First-principles data

harmonic transition-state theory on r²SCAN+rVV10//rev-vdW-DF2 predicts that CH2CH(ads) → C2H2(ads) + H(ads) on Al/Cu-terminated η2-CuAl(001) in the b < c < a axis setting (remark: the same calculation in rev-vdW-DF2 missed its lab check on barriers) has a log10(k1/s⁻¹), forward step, T = 200 °C of 3.4, a log10(k1/s⁻¹), forward step, T = 300 °C of 5.2, a log10(k1/s⁻¹), forward step, T = 400 °C of 6.5 and a log10(k_rev/s⁻¹) at 300 °C, per site at unit coverages of 5.5. DD-PBE0 on r²SCAN geometries gives interstitial Ir in amorphous ZnSnO3 (EF = (E_VBM + E_CBM)/2) (remark: not checked against measurements; a learned potential made the glass) an energetically favoured charge state of 3 e. r²SCAN+rVV10 predicts that a H adatom on Nb(110) (remark: not checked against measurements) has an atomic adsorption energy with respect to the isolated atom (negative means binding) of -3.378 eV. RPBE on r²SCAN geometries predicts that Mn migration by the vacancy mechanism in RuSi (Pm-3m) (on Ru's site, paired with a vacancy of Ru) (remark: not checked against measurements; an upper bound; sensitive to the numerical settings; activation energies built on it missed their lab check) has a migration barrier in all three dimensions of 3.71 eV and a highest transition-state energy among the impurity hops, referenced to the ground-state impurity–vacancy complex of 3.71 eV. r²SCAN on HSE06 geometries gives F_{O}–Ca_{Al} in alpha-Al2O3 (No. 167) (charge -1, spin 1/2, about C1 symmetry, nucleus: O with 4 Al at 1.86 to 1.99 Å, 1.88 Å from the atom with the most spin) (remark: this charge is never the stable one) a quadrupolar coupling constant χ of oxygen-17 of 1.98 MHz and a local spin population from Voronoi analysis of 0.066 electrons. DFT (PBEsol) predicts that boron at the Σ19 (116)[1-10] symmetric tilt boundary of body-centered cubic W (one impurity atom per 0.62 nm²) (remark: only its sign in r2SCAN was checked against measurements) has a Rice-Wang ΔW_sep per solute, most favorable free-surface site on either side of the fracture (< 0 embrittling) of 0.15 eV. r2SCAN meta-GGA predicts that Mo substituting for Ti at the coherent interface of C54 TiSi2(001) with O-terminated α-quartz SiO2(0001) (substituting on the most compressed Ti site, one solute atom per 0.59 nm², matched at 1:1 surface cells, rotated by 0.1°, SiO2 strained by -2.9% and -3.4%, with a the shortest axis and c the longest) (remark: not checked against measurements; an idealized interface, with no sites tried inside the SiO2) has a solute segregation energy, referenced to a substitutional site in bulk TiSi2 (negative values favour segregation) of 1.67 eV. HSE06 hybrid DFT gives Ga on Sn's site next to interstitial H in rutile SnO2 (P42/mnm) (charge +1, spin 1/2, about C1 symmetry, nucleus: O with 2 Sn at 2.18 Å, 1 Ga at 2.25 Å and 1 H at 2.45 Å, with the most spin) an isotropic hyperfine interaction with the oxygen-17 nucleus of -51.5 MHz, an axial component of the ¹⁷O hyperfine tensor, (A∥ − A_iso)/2 of -133 MHz, a quadrupolar coupling constant χ of oxygen-17 of -13.8 MHz, a quadrupolar asymmetry parameter ηQ of 0.19, a local spin population from Voronoi analysis of 0.910 electrons and a net s-electron spin within the atom's projector augmented-wave sphere of 0.013 electrons.